| Crystal | Case | Functional | Remark | Result |
|---|---|---|---|---|
| bare TiN(100) | reaction [C6H6N]* + Mo(CO)6 → [C6H6N]Mo(CO)5* + CO at a full inhibitor layer of aniline (bound by aniline → C6H6N* + ½ H2; 4.5 per nm²), 1.78 nm² cell | r²SCAN+rVV10 | not checked against measurements; from a constrained structure, not a true saddle | ETS relative to the separated reactants 4.83 eV; activation barrier from the adsorbed state 5.15 eV |
| bare Cu(111) | reaction RuO4 → RuO3* + O* at a full inhibitor layer of isopropanol (bound by iPrOH → C3H7O* + ½ H2; 3.4 per nm²), less one molecule per cell,, 1.48 nm² cell | rev-vdW-DF2//r²SCAN+rVV10 | not checked against measurements; its electronic state is in doubt | ETS relative to the separated reactants -2.06 eV; activation barrier from the adsorbed state 0.63 eV; inhibitor-induced shift in transition-state energy (inhibited minus uninhibited surface, each at its best site) -0.27 eV |
| amorphous HfO2 with 6.7 OH per nm² | reaction [C4H9S]* + ZnEt2 → Et* + [C4H9S]ZnEt (ZnEt2 = diethylzinc) at a full inhibitor layer of butanethiol (bound by BuSH + OH* → C4H9S* + H2O; 3.3 per nm²), less one molecule per cell,, 1.19 nm² cell | rev-vdW-DF2//r²SCAN+rVV10 | not checked against measurements; one patch of a glass that a learned potential made | ETS relative to the separated reactants 0.40 eV; activation barrier from the adsorbed state 0.95 eV; reaction energy with the products still adsorbed, referenced to the separated reactants 0.34 eV; reaction energy including product desorption, relative to the separated reactants 1.76 eV |
| bare W(110) | reaction [C4H9S]* + WCl5 → Cl* + [C4H9S]WCl4 at a full inhibitor layer of butanethiol (bound by BuSH → C4H9S* + ½ H2; 6.1 per nm²), 1.48 nm² cell | rev-vdW-DF2//r²SCAN+rVV10 | not checked against measurements; a higher saddle may lie on the way; an inhibitor lifts off the surface, over an unknown barrier; includes a rearrangement of the surface; the top may be a constrained point on the way into the layer | ETS relative to the separated reactants 1.69 eV |
| clean (0001) surface of ruthenium | reaction Ru(tmm)(CO)3 → Ru(tmm)(CO)2* + CO* (Ru(tmm)(CO)3 = tricarbonyl(trimethylenemethane)ruthenium) at a full inhibitor layer of benzoic acid (bound by PhCOOH → C7H5O2* + ½ H2; 1.9 per nm²), less one molecule per cell,, supercell area of 1.57 nm² | optB88-vdW//r²SCAN+rVV10 | not checked against measurements; from a constrained structure, not a true saddle | ETS relative to the separated reactants -3.13 eV; activation barrier from the adsorbed state 0.07 eV; inhibitor-induced shift in transition-state energy (inhibited minus uninhibited surface, each at its best site) 0.02 eV |